Calculated properties

With PBEsol ΔSCF on r2SCAN+rVV10 geometries, we obtain for a surface Mo atom (bonded to 10 Mo, and to Co of the adsorbate; 0.1 Å above the adsorbate-free surface's top heavy atom) beside intact adsorbed CoCp2 on pristine molybdenum (110) substrate (coverage = 0.89/nm2) (remark: its lab check passed, but had no case like this; partly dissociated, with a bond stretched by over 18%) a core-level Mo 3d5/2 binding energy (from the Fermi level, calibrated to one measured line) of 227.84 eV and a core-level Mo 3d5/2 binding-energy shift (relative to the substrate's own line) of -0.05 eV.